| crystal | space group | system | theory | remark | isotropic HFCC of ²⁹Si [MHz] | A_dip(²⁹Si) (A∥ = A_iso + 2A_dip) [MHz] |
|---|---|---|---|---|---|---|
| diamond cubic Si | Fd-3m | Sn on Si's site next to interstitial C, charge +1, spin 1/2, about Cs symmetry, nucleus: Si with 4 Si at 2.33 to 2.36 Å, 3.2 Å from the atom with the most spin, mean of 2 alike | r2SCAN on HSE06 geometries | sensitive to the k-mesh; rough, as it's sensitive to the k-mesh; the isotropic part lacks core polarization | -31.9 | -5.15 |